First-principles data

zinc-blende GaAs in F-43m, N on As's site next to Si on Ga's site, charge -1, Cs symmetry, local vibrational mode: the 3rd highest of 5
functional: HSE06 at r²SCAN's lattice
harmonic frequency calculated in the 64-atom host supercell with one k-point: 349 1/cm

a-SiO2 surface at a coverage of 4.1 OH/nm², band of the antisymmetric Si-C stretch of CH3 bonded to Si (mixed with the rock of CH3 bonded to Si; skeletal bend at Si bonded to two C, N and O; one mode per cell) at the reacting site after the step O-H* + SiMe3(NEt2) → O-SiMe2(NEt2)* + CH4, 1.5 nm² cell
functional: rev-vdW-DF2
remark: such values missed their lab check in r2SCAN+rVV10; one small patch, and a learned potential made the glass; the product may have lower forms
harmonic wavenumber: 784 1/cm

α-Al2O3(0001) (hydroxylated, bridging OH: 15.3 nm⁻²), band of the antisymmetric C-H stretch of CH3 bonded to O (4 modes per cell) at the reacting site after the step O-H* + SiPh(OMe)3 → O-SiPh(OMe)2* + MeOH, 1.4 nm² cell
functional: r²SCAN+rVV10
remark: such values missed their lab check in r2SCAN+rVV10; the product may have lower forms
intensity-weighted harmonic frequency ΣI_iω_i/ΣI_i: 3073 1/cm
ν_anh (Morse estimate): 2940 1/cm
harmonic wavenumber with deuterium substituted for hydrogen: 2280 1/cm

GaN(10-10), with one NH2 on each top Ga and one H on each top N, band of the Ga-N stretch of NH2 bonded to Ga and Hf (mixed with the Ga-N stretch of NH bonded to Ga and Hf; Hf-N stretch of NH bonded to Ga and Hf; one mode per cell) at the reacting site after the step N-H* + HfCl4 → N-HfCl3* + HCl, 1.0 nm² cell
functional: r²SCAN+rVV10
remark: the product may have lower forms
harmonic wavenumber: 527 1/cm
harmonic wavenumber with deuterium substituted for hydrogen: 510 1/cm

adsorbate-free Ru(0001), band of the symmetric Ru-F stretch of F bonded to three Ru (3 modes per cell) at the reacting site after the step WF4* → WF3* + F* (earlier: WF6 dissociates at its bond to F, then the fragment gives F to the face), 1.0 nm² cell
functional: r²SCAN+rVV10
remark: such values missed their lab check in r2SCAN+rVV10; the product may have lower forms
intensity-weighted harmonic frequency ΣI_iω_i/ΣI_i: 388 1/cm

clean (0001) surface of the β polymorph of Si3N4, gain peak (mostly the antisymmetric C-H stretch of CH3 bonded to N; the lower in wavenumber of 2 such) in the infrared difference spectrum (after less before, reacting groups only, field normal to the surface, 20 cm-1 line width) of the step SiMe3(NMe2) → SiMe3* + NMe2*, 1.5 nm² cell
functional: r²SCAN+rVV10
remark: such values missed their lab check in r2SCAN+rVV10; the product may have lower forms
harmonic wavenumber: 3028 1/cm

otherwise adsorbate-free Si(001)(2×1), band of the Si-H stretch of SiH bonded to Ge and two Si (one mode per cell) at the reacting site after the step SiH2* → SiH* + H* (bridging neighbouring atoms of two dimers in one row (Ge and Ge)), 2.4 nm² cell
functional: PBEsol
remark: the product may have lower forms
harmonic wavenumber: 2092 1/cm

amorphous InGaZnO4 with 6.9 OH per nm², band of the twist of SiH2 bonded to N and O (one mode per cell) at the reacting site before the step O-SiH2(NEt2)* + H2O → O-SiH2(OH)* + HNEt2 (earlier: SiH2(NEt2)2 binds at O-H and loses NEt2 as HNEt2), 1.2 nm² cell
functional: r²SCAN+rVV10
remark: such values missed their lab check in r2SCAN+rVV10; one small patch, and a learned potential made the glass
harmonic wavenumber: 840 1/cm

hexagonal La2O3 in P-3m1, N on O's site next to Si on La's site, charge +2, at a 4-fold site of O, C1 symmetry, local vibrational mode: the 2nd highest of 5, shared by the defect's N and Si
functional: RPBE at r²SCAN's lattice
remark: its lab check passed, but had no case like this
harmonic wavenumber: 827 1/cm

zinc-blende InP in F-43m, Be on In's site next to a vacancy of P, charge 0, Cs symmetry, local vibrational mode: the 9th highest of 9, in a phonon gap
functional: r2SCAN
remark: its lab check passed, but had no case like this
harmonic wavenumber: 229 1/cm

adsorbate-free Rh(111), band of the skeletal bend at C bonded to Ni, O and Rh (mixed with the skeletal bend at Ni bonded to three C and three Rh; skeletal bend at Rh bonded to C, Ni and 9 Rh; the higher in wavenumber of 2 such; 3 modes per cell) at the reacting site after the step Ni(CO)4 → Ni(CO)3* + CO*, 1.0 nm² cell
functional: PBEsol
remark: such values missed their lab check in r2SCAN+rVV10; the product may have lower forms
intensity-weighted harmonic frequency ΣI_iω_i/ΣI_i: 399 1/cm

(2×1)-reconstructed Ge(100) surface with each dimer capped by one OH and one H and all OH on the same side of the row, band of the Ge-O stretch of O bonded to Ge and Hf (mixed with the Hf-O stretch of O bonded to Ge and Hf; the lower in wavenumber of 2 such; one mode per cell) at the reacting site after the step O-H* + Hf(NMe2)4 → O-Hf(NMe2)3* + HNMe2, 1.3 nm² cell
functional: rev-vdW-DF2
remark: the product may have lower forms
harmonic wavenumber: 311 1/cm